Q: What does DFT (r2SCAN) give for Ti6O7 (R-3)?
A: The net magnetic moment μ is 0.00 μB per atom.

Q: What does DFT (LDA) give for Ti5VC6 (C2/m)?
A: The net magnetic moment μ is 0.00 μB per atom.

Q: What does r2SCAN+rVV10 give for ZrGeO3 (R-3)?
A: The net magnetic moment μ is 0.00 μB per atom.

Task: estimate the DFT (r2SCAN) result for NbLaCaSrO6 (Pc).
Answer: net magnetic moment μ 0.00 μB per atom